Relaxed structures from a DFT study of Zn on Al's site near the interface of amorphous Al2O3 on amorphous InGaZn4O7

They can include metastable forms and reference structures, such as a clean host or a free molecule. Learned potentials proposed many of the starting structures, and made any amorphous part.

A periodic cell (Al51Ga11In11O155Zn45, net moment 1 μB), relaxed in r2SCAN:
273
Lattice="11 0 0 0 11 0 0 0 25.5228" pbc="T T T"
Zn 0.556 1.371 0.177
O 5.605 3.891 0.242
O 8.58 7.675 0.185
Al 10.652 4.591 0.357
Zn 5.12 8.733 0.399
Ga 6.739 0.461 0.507
Zn 3.605 3.965 0.547
Zn 10.566 7.83 0.5
In 7.51 5.797 0.65
O 7.104 9.689 0.59
O 3.231 8.776 0.754
Zn 8.652 2.326 1.396
O 3.022 5.563 1.45
O 6.023 7.213 1.456
O 10.446 1.594 1.845
O 3.927 2.16 1.778
O 6.94 1.34 2.112
O 7.82 4.003 2.091
In 7.779 8.442 2.138
O 10.856 4.497 2.153
O 0.802 7.65 2.17
In 5.814 3.191 2.349
Zn 4.465 6.543 2.389
Zn 1.344 5.8 2.497
Zn 2.36 8.877 2.521
O 8.723 6.645 2.669
Zn 10.734 10.913 2.749
Ga 3.068 1.048 3.013
O 9.55 9.405 2.985
O 1.716 10.709 3.01
Zn 0.33 2.811 3.185
O 4.891 4.896 3.356
Zn 10.463 7.698 3.588
O 3.8 7.942 3.621
In 8.972 4.841 3.671
O 6.973 9.61 3.675
O 4.414 0.07 3.798
Zn 6.364 0.619 3.853
O 2.136 2.44 3.894
O 5.66 2.502 4.395
O 1.941 5.522 4.427
Zn 5.29 8.949 4.422
In 3.395 3.92 4.646
Ga 8.698 10.038 4.619
O 10.212 3.394 4.748
O 10.334 0.205 4.787
Zn 5.758 5.77 4.862
O 0.945 8.434 4.912
Zn 1.125 10.386 5.034
O 9.968 6.343 5.111
Zn 2.617 7.355 5.078
O 7.583 5.042 5.309
O 7.732 0.453 5.395
O 6.366 7.405 5.606
Zn 4.3 0.538 5.685
In 0.401 4.868 5.763
O 8.938 8.68 5.849
Zn 9.465 1.584 5.929
Ga 8.153 6.887 5.941
O 4.659 4.638 6.098
O 2.446 0.219 6.195
In 6.491 3.254 6.181
O 5.096 9.783 6.173
In 10.782 8.005 6.64
O 1.844 3.601 6.662
O 3.313 7.749 6.854
Zn 6.663 10.815 6.909
O 5.407 1.464 7.034
Zn 1.537 1.668 6.98
O 8.226 2.475 7.171
Zn 5.37 8.2 7.264
Zn 2.792 9.609 7.435
O 0.609 6.195 7.453
O 10.73 1.494 7.592
O 0.822 9.412 7.679
O 8.736 6.9 7.769
Zn 4.692 5.119 7.971
O 6.282 4.06 8.213
Zn 2.365 6.821 8.243
O 6.723 9.577 8.411
Ga 1.994 3.836 8.522
O 5.607 6.76 8.529
Zn 4.248 1.191 8.569
Zn 9.749 2.887 8.565
Zn 0.069 10.87 8.657
Zn 7.02 2.362 8.794
O 2.573 2.114 8.883
Zn 7.321 5.645 8.858
Zn 10.263 5.747 8.94
O 3.872 10.299 8.927
O 3.138 5.124 9.123
In 8.357 8.522 9.175
O 8.809 4.491 9.348
O 0.409 4.014 9.411
O 9.509 10.171 9.684
O 5.711 1.41 9.921
O 2.429 7.691 9.909
O 8.58 2.06 10.075
Zn 5.688 10.234 10.076
O 10.44 7.158 10.259
O 1.17 10.989 10.285
O 7.524 7.081 10.428
Zn 5.511 7.278 10.395
In 2.843 9.612 10.692
Ga 8.561 0.391 10.826
In 2.162 1.712 10.986
Ga 8.43 3.694 11.112
Ga 1.085 7.266 11.061
Zn 3.462 5.127 11.215
O 4.777 8.848 11.248
O 6.606 3.922 11.33
O 7.186 10.344 11.32
Ga 5.417 2.488 11.38
Zn 0.413 4.407 11.376
Zn 10.783 9.999 11.42
O 3.715 3.202 11.499
Zn 8.981 6.949 11.741
O 3.52 0.32 11.789
O 9.612 4.95 11.843
O 4.94 6.148 11.94
O 1.701 5.769 12.05
O 1.19 8.82 12.037
O 9.762 0.431 12.2
O 0.722 2.669 12.152
O 9.396 8.659 12.635
Zn 6.47 5.312 12.768
O 8.45 2.656 12.872
Zn 4.735 7.848 12.986
Zn 7.73 9.579 13.018
O 5.648 1.626 13.107
Ga 10.181 2 13.133
Al 4.137 0.531 13.399
O 8.002 6.239 13.603
Zn 0.004 8.581 13.689
Zn 9.667 5.286 13.802
O 3.007 7.531 13.87
Zn 4.306 3.266 14.048
Al 2.003 6.068 14.025
Ga 7.11 2.427 14.106
Zn 1.573 2.687 14.143
O 6.34 8.324 14.097
O 2.719 4.424 14.221
O 0.216 6.67 14.223
O 3.196 1.662 14.256
O 6.175 4.075 14.319
O 4.228 9.984 14.32
O 0.209 1.246 14.404
O 10.521 3.724 14.386
O 7.198 10.639 14.593
O 1.234 9.623 14.813
Al 2.854 8.922 14.933
Al 7.567 7.314 14.969
Al 5.78 9.762 15.258
Al 0.366 10.993 15.54
O 7.794 1.888 15.749
O 9.047 7.82 15.831
O 9.709 10.417 15.936
Al 8.124 0.18 15.964
Al 5.888 4.772 16.048
O 4.335 5.684 16.004
O 1.815 5.999 15.981
O 4.578 3.233 16.139
Al 10.755 3.762 16.109
Al 2.956 4.422 16.145
Al 0.182 6.71 16.055
O 6.808 6.369 16.22
O 1.49 3.239 16.252
O 5.317 0.151 16.554
O 10.098 5.41 16.576
O 3.181 8.428 16.581
O 6.373 8.898 16.695
O 0.914 0.512 17.046
O 7.387 4.145 16.962
Al 9.729 8.965 16.959
Al 4.825 1.776 17.101
O 0.333 8.198 17.056
O 9.842 2.846 17.233
Al 3.497 6.48 17.404
Al 1.614 1.977 17.53
Al 7.949 2.522 17.522
Al 8.534 5.362 17.524
O 7.733 0.021 17.711
Al 6.409 7.454 17.792
Al 1.924 8.671 17.831
O 3.283 1.525 17.949
O 3.059 4.71 17.933
Al 6.079 10.247 17.987
O 6.152 2.328 18.195
O 5.01 6.551 18.429
O 7.768 6.59 18.557
O 2.404 7.195 18.607
O 9.471 9.428 18.656
O 1.082 2.918 18.92
O 2.222 10.047 18.853
O 8.773 1.895 19.092
Al 10.187 3.061 19.096
O 9.155 4.561 19.071
O 5.982 8.81 19.073
Al 8.938 0.135 19.239
O 5.095 0.126 19.348
Al 3.334 0.349 19.285
Al 2.496 4.168 19.496
Al 5.723 3.075 19.719
O 6.434 4.673 20.034
O 1.108 5.287 20.041
Al 9.995 8.491 20.048
O 3.924 3.071 20.123
Al 8.168 5.603 20.136
Al 5.173 5.913 20.072
O 0.722 8.412 20.129
O 10.679 0.25 20.267
Al 1.997 6.952 20.311
O 9.342 6.967 20.441
Al 1.184 10.139 20.444
O 7.756 10.791 20.548
O 3.55 5.556 20.624
Al 5.036 8.628 20.563
O 2.458 0.403 20.834
Al 6.114 0.327 20.903
O 10.509 3.029 20.93
O 3.303 8.325 20.95
O 5.91 2.058 21.152
O 5.833 7.134 21.189
Al 0.528 4.376 21.408
O 9.507 9.166 21.626
Al 10.745 1.436 21.669
O 5.306 9.947 21.675
Al 4.274 2.596 21.869
O 2.135 3.787 22.037
O 8.344 5.523 21.997
O 1.794 6.65 22.105
Al 9.013 7.272 22.159
Al 8.414 10.473 22.221
O 0.947 10.04 22.385
O 9.234 1.12 22.517
Al 3.253 5.318 22.499
Al 2.346 0.308 22.642
Al 2.943 8.074 22.714
O 3.98 1.126 22.816
O 4.683 4.066 22.821
O 1.06 1.624 22.932
O 6.843 0.315 22.964
O 10.736 4.807 22.953
O 7.633 7.888 23.001
Al 5.958 7.199 23.085
O 4.175 6.822 23.165
Al 8.903 4.577 23.344
O 10.402 7.468 23.254
O 7.508 3.368 23.407
Al 10.604 9.273 23.388
Al 5.088 10.501 23.41
Al 7.896 1.655 23.537
O 3.266 9.808 23.494
Al 0.757 6.344 23.63
Al 1.605 3.309 23.772
O 8.957 9.917 23.886
Al 5.984 4.198 24.033
O 2.219 5.137 24.053
O 5.788 8.81 24.105
O 6.501 5.857 24.202
O 1.921 7.836 24.199
Al 7.733 8.819 24.559
O 2.975 2.808 24.747
Al 2.093 9.489 25.029
O 5.166 0.202 25.13
O 0.35 3.179 25.1
O 9.04 4.726 25.131
O 0.265 9.425 25.1
O 8.079 1.465 25.261
O 0.358 6.123 25.434
O 2.025 0.239 25.458
Zn 3.663 1.248 25.48
Zn 2.598 6.594 25.463

A periodic cell (Al51Ga11In11O155Zn45, net moment 1 μB), relaxed in r2SCAN:
273
Lattice="11 0 0 0 11 0 0 0 25.5228" pbc="T T T"
Zn 0.537 1.331 0.061
O 5.586 3.857 0.238
O 8.593 7.68 0.183
Al 10.636 4.587 0.355
Zn 5.099 8.758 0.394
Ga 6.725 0.449 0.506
Zn 10.569 7.821 0.519
Zn 3.602 3.946 0.587
O 7.116 9.687 0.586
In 7.522 5.805 0.669
O 3.217 8.899 0.759
Zn 8.669 2.292 1.381
O 5.998 7.23 1.432
O 3.017 5.558 1.46
O 3.929 2.1 1.708
O 10.483 1.554 1.776
O 6.943 1.313 2.117
O 7.832 3.947 2.085
In 7.769 8.432 2.131
O 10.85 4.482 2.15
O 0.801 7.624 2.183
In 5.823 3.163 2.336
Zn 4.473 6.535 2.383
Zn 1.34 5.775 2.513
Zn 2.358 8.86 2.512
O 8.63 6.58 2.613
Zn 10.72 10.883 2.705
O 1.712 10.711 2.947
Ga 3.08 1.033 2.983
O 9.553 9.367 2.98
Zn 0.334 2.782 3.15
O 4.902 4.88 3.334
Zn 10.492 7.705 3.617
O 3.798 7.931 3.614
In 8.969 4.816 3.657
O 6.976 9.595 3.672
O 4.408 0.056 3.793
O 2.154 2.438 3.848
Zn 6.357 0.604 3.855
O 5.629 2.495 4.389
O 1.953 5.51 4.428
Zn 5.292 8.936 4.417
In 3.411 3.9 4.641
Ga 8.696 10.032 4.608
O 10.329 0.204 4.747
O 10.225 3.372 4.728
Zn 5.77 5.756 4.843
O 0.958 8.443 4.923
Zn 1.122 10.399 4.995
O 9.969 6.333 5.063
Zn 2.625 7.345 5.078
O 7.591 5.027 5.305
O 7.73 0.445 5.386
O 6.37 7.393 5.595
Zn 4.293 0.525 5.68
In 0.403 4.855 5.746
O 8.951 8.668 5.83
Zn 9.468 1.586 5.911
Ga 8.157 6.877 5.928
O 4.665 4.641 6.088
O 2.434 0.209 6.177
In 6.486 3.243 6.178
O 5.098 9.775 6.165
In 10.786 8.009 6.649
O 1.846 3.588 6.651
O 3.313 7.744 6.853
Zn 6.662 10.814 6.905
O 5.399 1.458 7.024
Zn 1.538 1.656 6.986
O 8.225 2.469 7.164
Zn 5.371 8.194 7.258
O 0.604 6.186 7.433
Zn 2.788 9.605 7.428
O 10.728 1.484 7.584
O 0.826 9.399 7.705
O 8.746 6.899 7.755
Zn 4.692 5.12 7.962
O 6.277 4.055 8.208
Zn 2.361 6.817 8.239
O 6.727 9.578 8.408
Ga 1.994 3.831 8.513
O 5.611 6.758 8.525
Zn 4.251 1.19 8.569
Zn 9.745 2.88 8.556
Zn 0.066 10.87 8.661
Zn 7.025 2.364 8.794
O 2.57 2.108 8.876
Zn 7.319 5.639 8.854
Zn 10.264 5.741 8.933
O 3.87 10.297 8.918
O 3.135 5.121 9.112
In 8.359 8.519 9.17
O 8.808 4.488 9.345
O 0.409 4.013 9.402
O 9.508 10.169 9.685
O 5.714 1.41 9.918
O 2.433 7.683 9.906
O 8.584 2.059 10.077
Zn 5.689 10.234 10.073
O 10.442 7.154 10.249
O 1.169 10.991 10.287
O 7.527 7.078 10.421
Zn 5.512 7.275 10.391
In 2.841 9.611 10.684
Ga 8.559 0.389 10.826
In 2.163 1.714 10.986
Ga 8.432 3.697 11.113
Ga 1.085 7.263 11.057
Zn 3.461 5.13 11.211
O 4.775 8.846 11.241
O 6.608 3.924 11.331
O 7.184 10.342 11.322
Ga 5.417 2.491 11.376
Zn 0.413 4.409 11.371
Zn 10.782 9.999 11.421
O 3.714 3.205 11.485
Zn 8.981 6.947 11.735
O 3.527 0.321 11.776
O 9.613 4.955 11.844
O 4.94 6.149 11.939
O 1.19 8.818 12.032
O 0.717 2.67 12.144
O 1.701 5.771 12.052
O 9.758 0.428 12.203
O 9.396 8.656 12.631
Zn 6.471 5.314 12.771
O 8.453 2.663 12.878
Zn 4.733 7.853 12.984
Zn 7.73 9.579 13.02
O 5.649 1.631 13.103
Ga 10.181 2 13.129
Al 4.136 0.538 13.389
O 8.003 6.242 13.608
Zn 0.003 8.579 13.687
Zn 9.674 5.3 13.806
O 3.011 7.539 13.879
Al 2.01 6.076 14.035
Ga 7.108 2.429 14.109
Zn 1.566 2.703 14.145
Zn 4.305 3.268 14.057
O 6.336 8.326 14.095
O 3.186 1.671 14.233
O 2.721 4.432 14.232
O 0.228 6.678 14.241
O 6.171 4.077 14.323
O 4.226 9.994 14.312
O 0.203 1.26 14.409
O 10.537 3.741 14.386
O 7.197 10.639 14.596
O 1.229 9.634 14.796
Al 2.85 8.939 14.933
Al 7.564 7.322 14.972
Al 5.772 9.769 15.258
Al 0.366 0 15.535
O 7.787 1.889 15.753
O 9.034 7.842 15.837
O 9.711 10.432 15.941
Al 8.12 0.181 15.969
O 4.34 5.686 16.017
O 1.833 6.01 16.002
O 4.571 3.229 16.146
Al 10.758 3.773 16.11
Al 5.888 4.774 16.052
Al 0.202 6.719 16.075
Al 2.963 4.417 16.16
O 6.823 6.368 16.228
O 1.492 3.241 16.262
O 5.312 0.16 16.554
O 10.098 5.425 16.576
O 3.175 8.469 16.584
O 6.343 8.895 16.693
O 0.938 0.501 17.038
O 7.381 4.146 16.958
Al 9.732 8.979 16.962
Al 4.818 1.776 17.12
O 0.339 8.218 17.061
O 9.842 2.851 17.224
Al 3.483 6.483 17.411
Al 1.616 1.973 17.54
Al 7.945 2.53 17.522
Al 8.518 5.381 17.511
O 7.727 0.006 17.712
Al 6.402 7.462 17.798
Al 1.931 8.715 17.844
O 3.062 4.71 17.948
O 3.281 1.53 17.978
Al 6.066 10.249 17.985
O 6.151 2.329 18.207
O 5.001 6.563 18.436
O 7.758 6.597 18.566
O 2.393 7.219 18.602
O 9.484 9.434 18.662
O 1.075 2.916 18.928
O 2.219 10.075 18.901
O 8.777 1.891 19.08
Al 10.18 3.072 19.082
O 9.142 4.566 19.052
O 5.992 8.816 19.076
Al 8.938 0.133 19.238
Al 3.326 0.379 19.35
O 5.09 0.13 19.353
Al 2.501 4.167 19.515
Al 5.718 3.062 19.738
O 6.431 4.661 20.037
O 1.105 5.303 20.025
O 3.917 3.04 20.141
Al 8.172 5.607 20.131
Al 5.176 5.907 20.07
Al 10.009 8.497 20.054
O 0.734 8.431 20.17
O 10.683 0.257 20.287
Al 1.994 6.966 20.307
O 9.366 6.963 20.435
Al 1.195 10.158 20.508
O 3.556 5.534 20.617
Al 5.046 8.614 20.559
O 7.763 10.795 20.551
Al 6.119 0.311 20.895
O 2.475 0.399 20.925
O 10.472 3.06 20.914
O 3.321 8.292 20.941
O 5.9 2.037 21.172
O 5.848 7.122 21.186
Al 0.51 4.395 21.386
O 9.497 9.159 21.627
Al 10.714 1.47 21.654
O 5.319 9.935 21.665
Al 4.263 2.563 21.888
O 2.119 3.803 22.012
O 8.348 5.528 21.99
O 1.798 6.646 22.1
Al 9.023 7.282 22.152
Al 8.419 10.473 22.225
O 9.215 1.129 22.513
Al 3.253 5.297 22.486
O 0.928 10.054 22.451
Al 2.974 8.04 22.708
Al 2.291 0.327 22.797
O 4.67 4.039 22.832
O 3.969 1.129 22.899
O 1.002 1.691 22.904
O 10.736 4.806 22.95
O 6.838 0.294 22.976
O 7.643 7.876 23.007
Al 5.972 7.177 23.088
O 4.191 6.782 23.155
Al 8.889 4.581 23.343
O 10.405 7.475 23.263
O 7.499 3.367 23.402
Al 10.601 9.275 23.432
Al 5.092 10.453 23.403
Al 7.875 1.653 23.531
O 3.317 9.729 23.456
Al 0.751 6.345 23.619
Al 1.544 3.34 23.746
O 8.961 9.92 23.895
Al 5.976 4.189 24.038
O 2.204 5.132 24.036
O 5.8 8.783 24.109
O 6.51 5.841 24.213
O 1.937 7.81 24.204
Al 7.734 8.813 24.561
O 2.912 2.856 24.759
O 2.017 0.289 24.98
Al 2.108 9.469 24.971
O 5.147 0.147 25.145
O 0.31 3.177 25.088
O 9.031 4.735 25.127
O 0.28 9.425 25.149
Zn 3.684 1.281 25.339
O 8.053 1.462 25.254
O 0.358 6.114 25.433
Zn 2.554 6.539 25.462

A periodic cell (Al51Ga11In11O155Zn45, charge -1), relaxed in r2SCAN:
273
Lattice="11 0 0 0 11 0 0 0 25.5228" pbc="T T T"
Zn 0.568 1.355 0.041
O 8.582 7.669 0.181
O 5.62 3.907 0.259
Al 10.618 4.592 0.353
Zn 5.08 8.769 0.383
Ga 6.721 0.441 0.509
Zn 10.552 7.817 0.533
Zn 3.612 3.936 0.59
O 7.128 9.687 0.585
In 7.481 5.787 0.678
O 3.204 8.924 0.763
Zn 8.684 2.255 1.393
O 5.958 7.249 1.4
O 3.015 5.554 1.461
O 3.946 2.117 1.742
O 10.508 1.543 1.768
O 6.939 1.288 2.126
O 7.855 3.882 2.111
O 10.845 4.482 2.148
In 7.755 8.414 2.127
O 0.803 7.619 2.198
In 5.838 3.153 2.348
Zn 4.468 6.538 2.38
Zn 1.34 5.765 2.514
Zn 2.368 8.862 2.518
O 8.488 6.512 2.582
Zn 10.722 10.867 2.691
Ga 3.089 1.038 2.999
O 9.556 9.343 2.974
O 1.716 10.713 2.953
Zn 0.34 2.778 3.148
O 4.924 4.888 3.325
O 3.796 7.931 3.618
In 8.971 4.805 3.655
Zn 10.549 7.749 3.667
O 6.978 9.578 3.668
O 4.408 0.046 3.8
Zn 6.348 0.597 3.865
O 2.155 2.438 3.864
O 5.601 2.506 4.408
O 1.966 5.501 4.423
Zn 5.29 8.939 4.429
In 3.443 3.893 4.63
Ga 8.687 10.028 4.6
O 10.323 0.2 4.734
O 10.239 3.37 4.73
Zn 5.796 5.754 4.833
O 9.976 6.334 5.021
O 0.974 8.458 4.956
Zn 1.124 10.418 4.993
Zn 2.633 7.331 5.081
O 7.611 5.02 5.323
O 7.719 0.437 5.378
O 6.392 7.391 5.585
Zn 4.296 0.522 5.691
In 0.414 4.856 5.739
O 8.973 8.665 5.817
Zn 9.469 1.587 5.904
Ga 8.174 6.877 5.92
O 4.668 4.666 6.085
O 2.432 0.211 6.186
In 6.487 3.248 6.197
O 5.091 9.768 6.18
O 1.847 3.592 6.665
In 10.793 8.022 6.682
O 3.298 7.725 6.852
Zn 6.66 10.811 6.908
O 5.402 1.46 7.034
Zn 1.542 1.663 6.991
O 8.233 2.466 7.164
Zn 5.372 8.165 7.241
O 0.6 6.182 7.43
Zn 2.815 9.597 7.418
O 10.737 1.481 7.594
O 8.773 6.913 7.75
O 0.845 9.39 7.746
Zn 4.696 5.136 7.964
O 6.264 4.048 8.219
Zn 2.359 6.821 8.25
O 6.767 9.629 8.434
Zn 9.733 2.879 8.545
Ga 1.996 3.837 8.521
O 5.618 6.768 8.542
Zn 4.254 1.192 8.572
Zn 0.08 10.876 8.673
Zn 7.021 2.359 8.795
O 2.58 2.119 8.894
Zn 7.316 5.641 8.852
Zn 10.265 5.74 8.936
O 3.87 10.304 8.921
O 3.138 5.124 9.125
In 8.361 8.529 9.165
O 8.81 4.491 9.347
O 0.413 4.016 9.416
O 9.526 10.165 9.711
O 5.709 1.414 9.932
O 2.448 7.68 9.922
O 8.587 2.062 10.086
Zn 5.705 10.246 10.079
O 1.179 0.001 10.303
O 10.46 7.146 10.259
O 7.541 7.095 10.431
Zn 5.527 7.295 10.399
In 2.853 9.62 10.681
Ga 8.567 0.392 10.837
In 2.17 1.724 10.995
Ga 8.438 3.704 11.108
Ga 1.098 7.267 11.068
Zn 3.472 5.143 11.206
O 6.615 3.927 11.347
O 4.78 8.86 11.255
Ga 5.422 2.497 11.383
Zn 0.416 4.418 11.377
Zn 10.793 10.004 11.425
O 7.183 10.375 11.357
O 3.722 3.217 11.519
Zn 8.994 6.958 11.736
O 3.525 0.33 11.792
O 9.616 4.96 11.852
O 4.946 6.157 11.95
O 1.198 8.822 12.042
O 1.708 5.775 12.069
O 9.772 0.434 12.213
O 0.725 2.681 12.16
O 9.399 8.656 12.651
Zn 6.476 5.323 12.776
O 8.459 2.671 12.89
Zn 4.733 7.863 12.984
Zn 7.735 9.586 13.03
O 5.648 1.642 13.119
Ga 10.185 2.006 13.133
Al 4.136 0.547 13.402
O 8.004 6.247 13.621
Zn 0.011 8.586 13.693
Zn 9.675 5.309 13.81
O 3.015 7.546 13.894
Zn 4.303 3.278 14.046
Al 2.015 6.082 14.041
Ga 7.111 2.44 14.115
O 6.334 8.334 14.106
Zn 1.567 2.713 14.153
O 2.721 4.439 14.248
O 3.186 1.678 14.251
O 6.17 4.085 14.331
O 0.235 6.686 14.257
O 4.226 10.004 14.325
O 0.198 1.278 14.428
O 10.546 3.759 14.398
O 7.199 10.645 14.608
O 1.232 9.647 14.803
Al 2.852 8.949 14.942
Al 7.562 7.329 14.979
Al 5.774 9.776 15.266
Al 0.365 0.009 15.544
O 7.788 1.899 15.762
O 9.026 7.85 15.85
O 9.711 10.441 15.948
Al 8.12 0.191 15.978
O 4.339 5.69 16.028
O 1.841 6.018 16.02
Al 10.762 3.784 16.121
Al 5.887 4.781 16.056
Al 0.21 6.726 16.088
O 4.569 3.235 16.152
Al 2.969 4.416 16.171
O 6.817 6.378 16.235
O 1.493 3.247 16.275
O 5.311 0.17 16.564
O 10.103 5.436 16.593
O 3.171 8.48 16.595
O 6.34 8.906 16.702
O 0.935 0.507 17.049
O 7.383 4.156 16.962
Al 9.73 8.987 16.967
Al 4.814 1.783 17.128
O 0.338 8.229 17.066
O 9.842 2.863 17.231
Al 3.472 6.487 17.415
Al 7.944 2.541 17.529
Al 8.517 5.392 17.518
Al 1.614 1.978 17.552
O 7.726 0.015 17.72
Al 6.394 7.472 17.803
Al 1.929 8.727 17.857
O 3.279 1.536 17.988
O 3.062 4.711 17.961
Al 6.064 10.261 17.997
O 6.149 2.341 18.211
O 4.99 6.576 18.44
O 7.752 6.606 18.571
O 2.382 7.223 18.605
O 9.482 9.443 18.665
O 1.071 2.92 18.937
O 2.221 10.086 18.912
O 8.775 1.899 19.084
Al 10.178 3.081 19.092
O 9.133 4.572 19.058
O 5.988 8.826 19.081
Al 8.939 0.142 19.247
O 5.091 0.143 19.367
Al 3.325 0.391 19.369
Al 2.495 4.174 19.532
Al 5.71 3.069 19.743
O 6.42 4.67 20.032
O 1.095 5.308 20.031
Al 8.164 5.617 20.136
Al 5.166 5.915 20.072
Al 10.006 8.503 20.054
O 3.911 3.041 20.151
O 0.73 8.444 20.166
O 10.679 0.268 20.293
Al 1.986 6.974 20.311
O 9.371 6.964 20.434
Al 1.191 10.168 20.523
O 3.547 5.539 20.619
Al 5.04 8.622 20.563
O 7.761 10.806 20.552
Al 6.121 0.323 20.919
O 2.465 0.405 20.939
O 10.467 3.068 20.92
O 3.317 8.297 20.94
O 5.905 2.053 21.177
O 5.843 7.13 21.183
Al 0.5 4.406 21.401
O 9.484 9.164 21.618
Al 10.718 1.479 21.666
O 5.32 9.937 21.669
Al 4.266 2.566 21.9
O 2.111 3.815 22.015
O 8.325 5.543 21.986
O 1.787 6.665 22.096
Al 9.019 7.295 22.15
Al 8.418 10.478 22.227
O 9.216 1.135 22.518
Al 3.243 5.306 22.491
O 0.914 10.061 22.462
Al 2.968 8.045 22.711
Al 2.286 0.334 22.832
O 4.666 4.049 22.833
O 3.978 1.122 22.889
O 1.005 1.705 22.908
O 10.703 4.843 22.939
O 6.836 0.306 22.963
O 7.638 7.89 23
Al 5.967 7.186 23.084
O 4.186 6.787 23.151
Al 8.867 4.605 23.347
O 10.397 7.489 23.264
O 7.491 3.373 23.4
Al 5.08 10.461 23.405
Al 7.874 1.661 23.534
Al 10.597 9.282 23.457
O 3.316 9.724 23.453
Al 0.739 6.353 23.619
Al 1.581 3.347 23.771
O 8.954 9.925 23.895
Al 5.971 4.199 24.039
O 2.177 5.151 24.025
O 5.797 8.789 24.105
O 6.514 5.848 24.193
O 1.932 7.811 24.21
Al 7.731 8.81 24.566
O 2.92 2.849 24.779
O 2.006 0.275 24.939
Al 2.088 9.467 24.976
O 5.151 0.145 25.142
O 0.298 3.194 25.075
O 9.011 4.743 25.131
O 0.262 9.415 25.171
O 8.044 1.463 25.256
Zn 3.673 1.264 25.379
O 0.343 6.12 25.437
Zn 2.533 6.523 25.463
